DFT results

Crystal  Symmetry  System  Method  Remark  Result  observed
HfV2P  Cmcm  neutral P vacancy, 24-atom cell  PBEsol+DMFT  -  maximum long-time d-shell magnetic moment in the paramagnetic phase 0.269 Bohr magnetons; instantaneous d-shell moment (maximum over sites) 1.911 Bohr magnetons  -
Ta3Mo (0 1 0)  #11  4.6 Å thick film  r²SCAN  -  DOS within ~0.2 eV of E_F 1.179 states/eV per atom  -
InGa2Te3  #12  -  PET-OMAD-S+D3(BJ) (machine-learned potential)  -  frequency of the lowest Γ-point optical mode (negative values denote imaginary frequencies) 31.76 cm^-1  -
VOF  P41212  (001) surface, 12.1 Å film  HISS  -  net spin moment 0.7 μ_B/atom  -
BaMgBiH  #156  neutral Bi self-interstitial (Bi_i), vs. pure elements, 32 atoms/cell  PBEsol  -  formation enthalpy 3.2 eV  -
KLaIn2Cl6  R3  neutral H interstitial, 30-atom cell  r²SCAN  -  total magnetic moment per cell 1 Bohr magnetons; maximum local spin moment 0.117 Bohr magnetons  -
Li2B2Se3S  #5  -  rMS-RPBEl  -  V/N 17 Å^3/atom  -
Mg3Au2In  #123  -  r²SCAN  -  V/N 19 Å^3/atom  -
Mg12PdIn3  P4/mmm  -  LDA  -  DOS within ~0.4 eV of E_F 0.394 states/eV per atom  -
sulvanite-type copper vanadium telluride  -  Ti replacing vanadium (Ti_V), site fraction 1/4  HSE06  doubtful: the k-mesh, or the interpolation on it, may be too coarse  computed width of the largest electronic gap close to E_F 1.293 eV  -
GaAlB2As4  #38  Si replacing Al (Si_Al), site fraction 1/4  HSE06  doubtful: it includes the strain energy of another functional's geometry  substitutional energy 1.8 eV  -
Mg2SiO4 (magnesium orthosilicate)  #36  -  HSE06  -  computed width of the largest electronic gap close to E_F 6.795 eV; computed energy separation between the highest filled and lowest empty states 6.795 eV  Mg2SiO4 (forsterite, Pnma): optical gap 7.5 eV (single crystal, onset of absorption, possibly excitonic, band gap may be higher, optical transmission)
MgPt9Al2  #123  neutral Mg-on-Pt antisite (Mg_Pt) (site 2 of 4), supercell of 48 atoms  r²SCAN+SOC  -  DOS within ~0.4 eV of E_F 0.582 states/eV per atom  -
Nb8SnAu3C4  #44  -  PBEsol  -  V/N 15 Å^3/atom  -
TaW3Mo4 (0 1 0)  #71  11.2 Å thick film  r²SCAN+SOC  doubtful: it includes the strain energy of another functional's geometry  surface energy γ 3.2 J/m2  -
Mo2NiAl5  #123  neutral Ni-on-Al antisite (Ni_Al) (next to 8 Al and 4 Mo), supercell of 32 atoms  HSE12  -  DOS within ~0.4 eV of E_F 0.362 states/eV per atom  -
Pd2NiTe4  C2/m  (001) surface, 11.6 Å film  HSE06  -  computed VBM–CBM gap 0.0 eV  -
YNiAu  #14  Ag replacing Au (Ag_Au), site fraction 1/8  r²SCAN  -  unit-cell parameter a 6.116 Å; cell length b 5.301 Å; c-axis lattice parameter 7.426 Å; ⟨d⟩ from the doped site to its 3 NNs 2.618 Å; volume change per atom 0.100 %  -
BaLaTe2  #166  -  r²SCAN+rVV10  -  ΔE_f -2.0 eV per atom  -
ordered Cs0.2Rb0.8Br  #139  -  optB88-vdW  doubtful: it includes the strain energy of another functional's geometry  ΔE_f -2.1 eV per atom  -
ZrSe2 (zirconium diselenide)  #187  isolated sheet, 2 monolayers  HSE06+D3  -  mean nearest-neighbour distance 2.695 Å; thickness between the outermost atoms 9.766 Å; average spacing between adjacent layers 6.522 Å  -
Nb4Ru  #2  neutral H interstitial (H_i), supercell of 35 atoms  r²SCAN+SOC  -  DOS within ~0.4 eV of E_F 0.707 states/eV per atom  -
Fe2PtNi5  R3m  Ru substituting for Fe (next to 6 Fe and 6 Ni), 12.5% Ru  r²SCAN  -  DOS within ~0.4 eV of E_F 0.959 states/eV per atom; spin polarisation of the electronic states near the Fermi level -67.18 %; total magnetic moment per cell 37.19 Bohr magnetons; maximum local spin moment 3.063 Bohr magnetons  -
Y4AlCl5 (0 1 0)  #12  7.5 Å thick film  HSE06  -  computed E_g^dir 0.395 eV  -
ScGa5Al2N8  #8  Sn replacing Ga (Sn_Ga) (site 5 of 5), site fraction 1/10  r²SCAN  -  unit-cell parameter a 21.62 Å; cell length b 3.230 Å; c-axis lattice parameter 5.611 Å; ⟨d⟩ from the doped site to its 4 NNs 2.113 Å; volume change per atom 2.959 %  -
Y6NiGe2  #189  -  LAK  -  computed VBM–CBM gap 0.0 eV  -
Fe2NiB (1 0 0)  #62  7.9 Å thick film  r²SCAN  -  vacuum work function 4.2 eV  -
Ca2Pd3 (1 1 0)  #64  4.7 Å thick film  PBEsol  -  DOS within ~0.2 eV of E_F 0.347 states/eV per atom  -
BaPd4B  Pnma  (001) surface, 6.0 Å film  r²SCAN+SOC  -  DOS within ~0.2 eV of E_F 0.324 states/eV per atom  -
CaTiO3 (calcium titanate)  #148  (10-11) slab, 4.4 Å thick film  HSE06  -  computed E_g^dir 4.940 eV  bulk CaTiO3 (orthorhombic perovskite, Pnma): smallest direct gap 3.5 eV (Gamma-Gamma, approximate)
Ta3Ru4Cu  #47  neutral B interstitial (B_i), vs. pure elements, 32 atoms/cell  r²SCAN  -  formation enthalpy 0.7 eV  -
ZnGeH6  #148  Sb replacing Zn (Sb_Zn), site fraction 1/4  HSE12s  -  DOS within ~0.4 eV of E_F 0.085 states/eV per atom  -